compound	space group	case	theory	remark	result
clean RuAl(110)	-	Cl atom (in ClSi; bonded to Si) of reacted Si2Cl6 (split into Cl3Si2 (on Ru) and 3 × Cl (on Al and Ru)), coverage 1.00 per nm²	r2SCAN on r2SCAN+rVV10 geometries	other products may be lower	atoms-in-molecules (AIM) charge on Cl in the ground state -0.73 e; Bader charge on core-ionised Cl, counting the hole's positive charge -0.06 e; number of electrons gained by the adsorbate on core-hole formation from Bader analysis, which overestimates the charge transfer 1.01
wurtzite GaN	P63mc	As on Ga's site, charge +1, spin 1/2, about C3v symmetry, nucleus: N with 3 Ga at 1.93 Å and 1 As at 2.16 Å, with the most spin	hybrid DFT (HSE06)	this charge is never the stable one	a_iso(¹⁴N) 103 MHz; dipolar hyperfine coupling T of ¹⁴N (A∥ = A_iso + 2T) 17.4 MHz; ¹⁴N nuclear quadrupole coupling constant 1.05 MHz; η 0.00; Voronoi spin population of the atom 0.351 electrons; s-orbital spin population in the atom's PAW sphere 0.037 electrons
polar orthorhombic (Pca21) Hf0.5Zr0.5O2 with Ce on 6.25% of the cation sites	-	(001) film at +3% biaxial strain, one quasi-random Hf15Zr15Ce2O64 cell	DFT (LDA)	not checked against measurements	mean static dielectric constant at fixed strain 27.7; static dielectric constant perpendicular to the film plane at constant strain 27.6; orientationally averaged ε∞ 5.51; static relative permittivity εr along the long axis a at constant strain 23.2; b-axis static k value at fixed strain 32.3; ε33^S (static, polar axis c) 27.6
clean (001) surface of C54-TiSi₂	-	reaction pyridine → C5H4N* + H* (by C-H scission), 1.57 nm² cell, gas at 10 Pa	transition-state theory on r2SCAN+rVV10	this method missed its lab check on sticking probabilities; other bonds change too; the slab has a lower form	Arrhenius activation energy of the surface reaction starting from the adsorbed state at 250 °C 0.45 eV; log10(ν / s⁻¹) of the reaction out of the adsorbed state at 250 °C 13.3; log10 of the first-order rate constant for reaction of the adsorbed species, in s⁻¹, at 250 °C 8.9; log10 of the back-reaction rate constant in s⁻¹ at 250 °C 7.4; log10 of the reaction probability per surface collision at 250 °C 0.0
amorphous InGaZnO₄ generated with a cooling rate of 3 K/ps	-	Zn atom (bonded to 4 O; 3.30 Å from the defect) at an O vacancy holding one H (charge -1; as H on metal; the missing O was bonded to 2 Ga and 2 Zn; nearest metals Zn at 1.3 Å, Zn at 1.6 Å, Ga at 2.3 Å, In at 2.8 Å and Ga at 3.2 Å)	DFT (r2SCAN)	not checked against measurements; a learned potential made the glass; it may ionize in a larger cell; metals trap two of the electrons, and in HSE06 such forms are almost never as stable as charge +1; without the cell's charged background, about 0.2 eV higher per unit of positive charge; with the core hole its sign may differ	initial-state chemical shift of the Zn 1s binding energy from its mean in the defect-free film -0.31 eV; defect-induced initial-state shift in the Zn 1s binding energy of the same atom -0.62 eV
an O vacancy near the interface of HfO2/SiO2 on Si(001)	-	0.1 Å into the amorphous HfO2 from interface 2, the first interface of SiO2 with HfO2, at a site bonded to 2 Hf + 1 Si	HISS	one site in one model; the glass itself may hold the carrier; a nearby site is lower; a lower state of another sort isn't counted; the defect moves or rebonds away from this site; includes a wider rearrangement of the stack; not converged with the cell's size; a lower structure may be missing; the same calculation in HSE06 missed its lab check	energy of the +2/0 charge transition level above the valence-band maximum of silicon 1.23 eV
reaction [Pt(OH)(H₂O)₃]⁺(aq) ⇌ [Pt(OH)₂(H₂O)₂](aq) + H⁺(aq)	-	-	ωB97M-V/C-PCM//B3LYP-D4 with no outer waters and a literature proton hydration energy	the same calculation in ωB97M-V/SMD missed its lab check	−log Ka at 25 °C 0.0
3C-silicon carbide	-	Sn dopant on a C site (Sn_C), in the growth that favours it most, with chemical potentials relative to the elements of 0 eV for Sn and -0.59 eV for C	r2SCAN with HSE06 band edges	not converged with the cell's size; not checked against measurements	E_form at the VBM (q = +2) 6.05 eV; E_form at the VBM (q = +1) 6.73 eV; E_form at the VBM (q = 0) 7.84 eV; formation energy for EF in the middle of the band gap 7.84 eV
amorphous mixed oxide of indium, gallium and zinc in the atomic proportions 3:2:1	-	O atom (of those within 4 Å) whose 1s level changes most at interstitial H (charge -1)	HSE06 on r2SCAN geometries	such values missed their lab check; a learned potential made the glass; some sites aren't minima in HSE06; some sites include a lasting rearrangement of the glass; most sites probably have a lower form	mean magnitude of the ¹⁷O quadrupolar coupling constant C_Q over 7 sites 4.13 MHz; 7-site minimum of the magnitude of C_Q = eQV_zz/h for O-17 2.11 MHz; max abs(C_Q) of ¹⁷O over 7 sites 7.07 MHz; 1σ scatter of absolute ¹⁷O C_Q values over 7 sites 1.80 MHz
amorphous Si3N4 with 4.3 NH2 and 4.3 NH per nm², carrying the product of N-H* + MoCl5 → N-MoCl4* + HCl	-	reaction MoCl4* + H2 → MoHCl3* + HCl, 1.16 nm² cell	rev-vdW-DF2//r2SCAN+rVV10	not checked against measurements; its edge-sharing tetrahedra may be unusually reactive; one patch of a glass that a learned potential made; the adsorbed by-product has given its proton to another atom; the precursor's own reaction is doubtful; the slab has a lower form	ΔEr for forming the adsorbed products from the non-interacting reactants 0.61 eV; desorption energy of the gaseous by-product 0.34 eV
wurtzite GaN with Lu on 16.7% of the cation sites	-	(0001) film at +2% biaxial strain, one quasi-random Ga40Lu8N48 cell	r2SCAN+rVV10	not checked against measurements	ε11^S (static, ⊥ c) 10.63; ε33^S (static) 12.47
bare noncrystalline HfO₂	-	reaction aniline → NHPh* + H* (by N-H scission), 1.19 nm² cell, gas at 10 Pa	transition-state theory on rev-vdW-DF2//r2SCAN+rVV10	this method missed its lab check on sticking probabilities; one patch of a glass that a learned potential made	Arrhenius activation energy of the surface reaction starting from the adsorbed state at 250 °C 0.37 eV; log10 of the first-order rate constant for reaction of the adsorbed species, in s⁻¹, at 250 °C 9.5; log10 of the back-reaction rate constant in s⁻¹ at 250 °C 9.8; log10 of the site-normalised forward rate (s⁻¹) at 250 °C, reverse step neglected 4.4
H-passivated Si₀.₅Ge₀.₅(100)-2×1 surface with one H atom per dimer atom	-	band of the Si-H stretch of SiH bonded to two Ge and Si (mixed with the Si-H stretch of SiH bonded to Ge and two Si; 2 modes per cell), 1.2 nm² cell	rev-vdW-DF2	not checked against measurements; one random arrangement of the alloy	IR intensity per cell from the dynamic dipole normal to the surface 72 km/mol
Zn(C₂H₅)₂F* + RuOF₃* → RuO(C₂H₅)F₃* + Zn(C₂H₅)F* on Ru(0001)	-	-	optB88-vdW//rev-vdW-DF2	this method puts whole depositions too far uphill	surface reaction energy ΔE, each adsorbate in its own cell -0.40 eV
C₆H₆ on Mo/N-terminated β-Mo₂N(001)	-	-	r2SCAN+rVV10//rev-vdW-DF2	the same calculation in rev-vdW-DF2 missed its lab check	E_ads (negative if bound) -2.86 eV; formation energy relative to CH₄(g) and H₂(g) 4.41 eV
XeF₂ on the unhydroxylated, clean rutile SnO₂(110) slab	-	coverage 0.78 per nm², reacted: split into XeF (on O) and F (on Sn), 1 Xe-F bond opened	RPBE-D3//r2SCAN+rVV10	not checked against measurements; depends on the slab's thickness; other products may be lower	reactive adsorption energy relative to the gas-phase molecule (negative = exothermic) -1.70 eV
a bilayer of α-In2Se3-type Ga2Se3 (fourfold side down) in AbBcA AcCbA stacking	-	sites lettered from the bottom, anions in capitals	HSE06-D3(BJ) on r2SCAN+rVV10 geometries	not checked against measurements	potential step (top vacuum minus bottom vacuum) -2624.3 mV
P21/c monoclinic Hf₀.₅Zr₀.₅O₂ with 3.12% La and 3.12% Gd cation-site substitution and 1.56% compensating O-site vacancies	-	stress-free, one quasi-random Hf15Zr15LaGdO63 cell	r2SCAN+rVV10	-	Z*(La), mean 4.32 e; Z*(Hf), mean 5.17 e; Z*(Zr), mean 5.22 e; Z*(Gd), mean 4.00 e; Z*(O), mean -2.61 e
initially bare TiN(100), then modified (N replaced by 3 F: 5.6 per nm²)	-	recoil ejection of F from the surface, kick along the outward normal to the F atom, which has 1 F-Ti bond to the surface and lies 0.02 Å below the highest atom, 0.71 nm² cell at 0 K	r2SCAN+rVV10 on r2SCAN geometries	not checked against measurements	energy required to fully detach neutral F without re-optimisation of any atomic positions 6.27 eV
amorphous mixed oxide of indium, gallium and zinc in the atomic proportions 1:3:6	-	O atom (neighbours Ga at 1.89 Å (which has 4 O), Ga at 1.90 Å (3 O), Zn at 2.22 Å (4 O), Zn at 2.32 Å (5 O); 2.78 Å from the defect) at an O vacancy (charge +1; the missing O was bonded to 2 Ga and 1 Zn; nearest metals Ga at 1.8 Å, Zn at 2.2 Å, Ga at 2.3 Å, Zn at 3.1 Å and Ga at 3.1 Å)	LAK on r2SCAN geometries	a learned potential made the glass; it may ionize in a larger cell; this form is never the stable one in HSE06	s-orbital spin population in the atom's PAW sphere 0.009 electrons; atomic p spin population (PAW sphere) 0.069 electrons
slab model of the orthorhombic Pca21 Hf₀.₅Zr₀.₅O₂ (101) surface (free-standing, 8 cation layers)	-	polar axis c, Hf and Zr in alternate planes, with 1 × (O²⁻ added on the positive face and O²⁻ taken off on the negative face) per 37 Å² cell	r2SCAN+rVV10	not checked against measurements; it may have no barrier to the lower form; only metastable	vacuum level difference between the polar faces (positive minus negative) 2.43 eV; ionization energy shift with respect to the bare film (referenced to the bulk band edge, average of both faces) -0.34 eV
OSG (SiCOH) with one methyl group per Si atom (modeled as Si₂₂C₂₂O₃₃H₆₆)	-	reaction Si-CH3 + HF → Si-F + CH4 of one molecule with one Si-CH3 bond, at one 1.85 Å bond picked for a low product, with the attacked Si bonded to 3 O and 1 C, and the leaving C to 3 H and 1 Si at angles of 110°, 110° and 113° to the bond, with the molecule beside it, before it reacts	r2SCAN+rVV10	the glass is a bond-switching model	net atomic charge on the attacked Si (Bader) 3.14 e; net Bader charge on the departing C -0.74 e; partial charge (Bader) on the molecule's F -0.80 e; atoms-in-molecules (AIM) net charge of the transferred hydrogen 0.74 e
reaction Ti(CH3C(CH2)CH3)CpCl2* → TiCpCl2* + CH3C(CH2)CH3* on Al-terminated γ-TiAl(110)	-	-	harmonic transition-state theory on RPBE//rev-vdW-DF2	may include the slab's own magnetism; no saddle, as the path falls straight to the products	base-10 logarithm of the forward reaction rate constant in s⁻¹ at 200 °C 11.4; base-10 logarithm of the forward reaction rate constant in s⁻¹ at 300 °C 11.7; base-10 logarithm of the forward reaction rate constant in s⁻¹ at 400 °C 12.0; lg(k_rev/s⁻¹) at 300 °C, site-normalised, unit coverages 1.3
defect-pyrochlore polymorph of SrGeO₃	-	stress-free	HSE06 on r2SCAN+rVV10 geometries	not checked against measurements; the defect-pyrochlore cell's phonons weren't tested	relative phase energy E − E(perovskite) 1406.3 meV per formula unit
amorphous In₂O₃	-	O atom (bonded to 4 In; to 3 In without the defect; 3.02 Å from the defect) at interstitial H (charge -1; as H on metal; nearest metals In at 1.9 Å, In at 2.0 Å, In at 2.9 Å, In at 3.1 Å and In at 3.1 Å)	DFT (r2SCAN)	not checked against measurements; a learned potential made the glass; usually not the lowest form at this charge; without the cell's charged background, about 0.2 eV higher per unit of positive charge; with the core hole its sign may differ	initial-state chemical shift of the O 1s binding energy from its mean in the defect-free film 0.28 eV; defect-induced initial-state shift in the O 1s binding energy of the same atom 0.17 eV
transition state of the gas-phase protolysis MoOCl4 + (CH3)2NNH2 → MoO(CH3N(CH3)NH)Cl3 + HCl	-	singlet path	ωB97X-D3(BJ)	-	length of the forming H–Cl bond 1.52 angstrom; Mayer bond order (MBO) of the H–Cl bond being formed 0.58
Sc monovacancy on the Si termination of CrB-type ScSi(110)	-	ideal cut, lowest-energy termination	DFT-PBEsol	not checked against measurements; its lowest form is 2 × Si vacancy plus Sc vacancy plus 2 × Si adatom; a lower form of the defect may exist; this ideal face wouldn't be stable in equilibrium	effective energy of formation at 300 °C with respect to the bulk stoichiometric crystal 1.07 eV
RuCp2 adsorbed on hydroxylated wurtzite ZnO(10-10), with 3.0 terminal OH, 3.0 bridging OH and 3.0 H2O per nm²	-	coverage 0.75 per nm², intact	r2SCAN+rVV10	-	surface preparation energy (distortion to the adsorption geometry) 0.05 eV; adsorbate preparation energy 0.02 eV; interaction energy between the deformed adsorbate and the deformed surface -0.81 eV; change in nonlocal dispersion energy on adsorption -0.47 eV
HCl-mediated Ti–O bond scission in the TiO₂ model cluster Ti(OH)₃-OTi(OH)₃ in water	-	3 further explicit waters, etchant at 1 mol/L, its parts already together, a path on which the metal first binds the new group	ωB97M-V/SMD//B3LYP-D4	this method missed its lab check; includes the metal's uptake of water; the metal may hold too few waters; forms with a further bridge, which can be much lower, were left out	electronic energy of the exit-channel complex relative to the separated-reactant asymptote -48.3 kJ mol⁻¹
pair of neutral Os and Pt atoms in vacuum	-	lowest electronic state found, relative to the separate atoms	scalar-relativistic MP2	not checked against measurements; lacks spin-orbit coupling, which matters here; far from CCSD(T), as second order isn't enough	interatomic potential energy U(r) at r = 1.6 Å 11.85 eV
F-terminated Si(100)-(2×1) (one F per dimer atom)	-	one impact of a neutral 25 eV H atom, incident along the normal, on a line that passes 1.31 Å from Si 2.5 Å below the top and 0.63 Å from Si 3.9 Å below the top, slab at 0 K, at the moment of the greatest force on the projectile	r2SCAN molecular dynamics	one trajectory, not a mean	force on the bombarding species 76.7 eV/Å; projectile–Si nearest-neighbor distance 0.76 angstrom; signed depth of the projectile from the uppermost host atom (positive downward) 6.18 angstrom; projectile KE 4.56 eV
Ti in place of one Ni atom 3.4 Å below the ferromagnetic Ni(100) surface	-	-	rev-vdW-DF2	this method missed its lab check on pure metals	ΔE for host + Ti(s) → host with Ti replacing one Ni + Ni(s, ferromagnetic) -1.56 eV; solute segregation energy (zero at the corresponding site 5.2 Å deep, negative where this site is more stable) 0.02 eV